Simulation summary

formula, case, functional, remark, initial-state Zn 1s binding-energy shift (relative to its element's mean in the defect-free film) [eV], initial-state Zn 1s binding-energy shift (relative to the same atom without the defect) [eV]
amorphous 1:3:6 indium-gallium-zinc oxide, "Zn atom (bonded to 4 O; 2.54 Å from the defect) at an O vacancy (charge +2; the missing O was bonded to 4 Zn; nearest metals Zn at 2.2 Å, Zn at 2.3 Å, Zn at 2.5 Å, Zn at 2.6 Å and Zn at 2.7 Å)", r²SCAN, "not checked against measurements; a learned potential made the glass; without the cell's charged background, about 0.2 eV higher per unit of positive charge; with the core hole its sign may differ", 0.69, 0.66